Computed values

Calculations on diffusion of the interstitial H along the coincidence interface of Si-terminated CoSi2(111) with N-terminated WC-type TaN(0001) (domain-matched at 7:12 surface unit cells, 10.9° twist, TaN carrying strains of -2.2% and -2.2%) with DFT (PBEsol) (remark: the same calculation in r2SCAN missed its lab check; an idealized interface; a lower structure may exist; the clean interface may be only metastable) yield a segregation energy of the defect from the CoSi2 lattice interior (negative = trapped at the boundary) of -0.78 eV.